Calculated properties

silicon-I, scandium interstitial, charge +1, spin 1, about C3v symmetry, nucleus: Si with 4 Si at 2.35 to 2.48 Å and 1 Sc at 2.77 Å, 2.77 Å from the atom with the most spin, mean of 3 alike
functional: r²SCAN on HSE06 geometries
remark: the ground state is unsure; the isotropic part lacks core polarization
²⁹Si Fermi contact term: 2.65 MHz
²⁹Si dipolar hyperfine coupling T (A∥ = a_iso + 2T): -1.77 MHz